First-principles data

With r²SCAN on HSE06 geometries, we obtain for Mn on Ga's site in wurtzite GaN (P63mc) (charge +1, spin 3/2, about Cs symmetry, nucleus: Ga with 4 N at 1.93 to 2.01 Å, 3.21 Å from the atom with the most spin) a quadrupole coupling eQVzz/h of ⁶⁹Ga of 18.1 MHz and a net spin on the atom (in its Voronoi cell) of 0.009 electrons.